HSE06 gives LiCuS in Cmme a volume per atom of 17.3 Å³/atom.
r²SCAN predicts that Li4PdCd3 in I4/mmm has a volume per atom of 16.3 Å³/atom.
r²SCAN predicts that ordered Hf0.5Zr0.5O2 in P2_1/c has a volume per atom of 11.2 Å³/atom.
HSE06 predicts that La(CN2)F in Cmcm has a volume per atom of 13.2 Å³/atom.
r2SCAN+rVV10 gives Rb3SbCl6 in Fm-3m a volume per atom of 36.0 Å³/atom.
r²SCAN gives La5DyAl2 in Amm2 a volume per atom of 30.2 Å³/atom.
r²SCAN gives Li2ZnTeSe in R3m a volume per atom of 23.0 Å³/atom.
r2SCAN+rVV10 gives HfBBr in R3m a volume per atom of 16.4 Å³/atom.
r²SCAN gives Ca3Y5Cu2Zn2 in Pm a volume per atom of 26.5 Å³/atom.
r2SCAN+D4 gives CuTeSeCl in P21/c a volume per atom of 25.3 Å³/atom.
r2SCAN+rVV10 gives Ca2HgAs2 in Cmc2_1 a volume per atom of 24.9 Å³/atom.
r2SCAN+rVV10 gives Tl4SrHgS4 in R-3m a volume per atom of 27.4 Å³/atom.